DFT results

We ran rev-vdW-DF2 on Ir(PF3)3 on the Al/Ir-terminated (110) surface of IrAl and found that its shortest Ir–Al bond length between adsorbate and surface is 2.56 angstrom, its shortest bond from adsorbate Ir to surface Ir is 3.02 angstrom, its longest iridium-phosphorus bond length in the adsorbate is 2.23 angstrom and its longest fluorine-phosphorus bond length in the adsorbate is 1.59 angstrom.